* MgScPt (I4mm): DFT (PBEsol) single-crystal elastic constant C13 69.02 GPa, single-crystal elastic constant C33 88.03 GPa, single-crystal elastic constant C44 49.68 GPa, unscreened plasma energy averaged over polarisation directions 3.762 eV, intraband plasma energy for polarisation parallel to the basal plane 4.209 eV, intraband plasma frequency ωp (E ∥ c) 2.650 eV
* CaPtAu₂ (P4/mmm): optPBE-vdW single-crystal elastic constant C13 88.32 GPa, single-crystal elastic constant C33 133.8 GPa, single-crystal elastic constant C44 42.56 GPa, unscreened plasma energy averaged over polarisation directions 4.862 eV, intraband plasma energy for polarisation parallel to the basal plane 5.151 eV, intraband plasma frequency ωp (E ∥ c) 4.228 eV
* KRhTe₂ (P3̄m1): DFT (PBEsol) single-crystal elastic constant C13 26.48 GPa, single-crystal elastic constant C33 60.01 GPa, single-crystal elastic constant C44 22.09 GPa, Poisson's ratio (Voigt–Reuss–Hill average) 0.267, polycrystalline longitudinal sound velocity 3.652 km s⁻¹, polycrystalline transverse sound velocity 2.059 km s⁻¹
* BiSeI (bismuth selenide iodide) (P6₃mc): vdW-DF-cx single-crystal elastic constant C13 14.32 GPa, single-crystal elastic constant C33 31.31 GPa, single-crystal elastic constant C44 12.47 GPa, Poisson's ratio (Voigt–Reuss–Hill average) 0.271
* MgTi2Cr (P4/mmm): N12 single-crystal elastic constant C13 68.49 GPa, single-crystal elastic constant C33 85.03 GPa, single-crystal elastic constant C44 7.78 GPa, Poisson's ratio (Voigt–Reuss–Hill average) 0.421, polycrystalline longitudinal sound velocity 5.024 km s⁻¹, polycrystalline transverse sound velocity 1.859 km s⁻¹
* Ga₄SiO₄ (I4̄): DFT (PBEsol) single-crystal elastic constant C13 72.74 GPa, single-crystal elastic constant C33 133.0 GPa, single-crystal elastic constant C44 51.04 GPa, Poisson's ratio (Voigt–Reuss–Hill average) 0.313, polycrystalline longitudinal sound velocity 5.347 km s⁻¹, polycrystalline transverse sound velocity 2.788 km s⁻¹
* SrHfPt₂ (P4/mmm): HSE06 hybrid DFT single-crystal elastic constant C13 56.42 GPa, single-crystal elastic constant C33 159.6 GPa, single-crystal elastic constant C44 30.27 GPa, Poisson's ratio (Voigt–Reuss–Hill average) 0.313, polycrystalline longitudinal sound velocity 3.452 km s⁻¹, polycrystalline transverse sound velocity 1.802 km s⁻¹
* Cs2K2BeAs2 (R-3m): DFT (PBEsol) single-crystal elastic constant C13 8.30 GPa, single-crystal elastic constant C33 34.76 GPa, single-crystal elastic constant C44 2.41 GPa, Poisson's ratio (Voigt–Reuss–Hill average) 0.351